First-principles data

PBEsol gives a film, in (11-20) orientation, of HgGeS (with a thickness of about 9 Å) a valence band maximum below the vacuum level of 4.88 eV. HSE06 predicts that IrGe2 in Fm-3m has a density of states within about 0.4 eV of the Fermi energy of 0.363 states/eV per atom. mTASK gives a P dopant on a N site in Th2NAsO in P3m1, no. 156 (1 out of 6) a computed largest gap near E_F of 2.082 eV and a computed HOMO-LUMO gap of 2.082 eV. PBEsol gives a neutral Zr interstitial in K2ZrTaO6 in Fm-3m (40-atom cell, from the pure elements) a ΔE_f of -7.90 eV. PBEsol predicts that GeSi7C2 in P1 (remark: doubtful: it relaxed to a cell whose proportions differ from the given one's by over 8%) has a density of states within about 0.4 eV of the Fermi energy of 0.087 states/eV per atom. HISS gives the (11-20) surface of Ac2S2Te in P-3m1 (7.3 Å film) (remark: doubtful: it includes the strain energy of another functional's geometry) a γ_surf of 0.73 J/m^2. HSE06 predicts that Re substituting for Ta in TaB2 in P-3m1 (1 in 18) has a density of states within about 0.4 eV of the Fermi energy of 0.291 states/eV per atom. LDA predicts that the neutral P self-interstitial in Y6As2PTe3 in P-1, no. 2 (36 atoms/cell) has a density of states within about 0.4 eV of the Fermi energy of 0.329 states/eV per atom. PBEsol predicts that GaIn5P3Sb3 in Pmm2, no. 25 has a G_H of 27.22 GPa, an isotropic Young's modulus in the Voigt–Reuss–Hill (VRH) scheme of 69.93 GPa, a maximum zone-centre phonon frequency ω_max of the modelled cell of 319.5 cm-1, a polycrystalline Poisson's ratio ν (Hill average) of 0.285, a calculated Vickers hardness (empirical relation) of 4.110 GPa and a polycrystalline longitudinal sound velocity of 4.130 km s⁻¹. HISS gives the (110) surface of ScZrRuIn in P4mm (6.8 Å film) a computed E_gap of 0.00 eV. TM gives a Cd dopant on a Ga site in AuCu2GaTe4 in I-42m, no. 121 (1 out of 4) a density of states within about 0.4 eV of the Fermi energy of 0.563 states/eV per atom. AM05 gives a Cl dopant on an O site (site 4 of 4) in SrTiP2O8 in C2/c, no. 15 (3.12% Cl-doped) a total magnetic moment per cell of 1 Bohr magnetons and a largest atomic spin magnetic moment of 0.384 Bohr magnetons. EAM (force field) gives Ti4FePd3(1 1 0) surface in P4/mmm, no. 123 (6.0 Å slab) a γ_surf of 1.57 J/m^2. r2SCAN gives an Ir dopant on a Rh site (13-fold site) in YSc2Rh3 in P4/mmm, no. 123 (1 out of 12) a ΔE_sub of -0.10 eV. r2SCAN gives the (110) surface of Ta2NbWC4 in P4mm (4.4 Å film) a γ_surf of 1.60 J/m^2. PET-OMAD-S (machine-learned potential) gives Cs3Ag2Cl3Br2 in I4/mmm, no. 139 (remark: without LO-TO splitting) an ω_max(Γ) of 242 cm-1.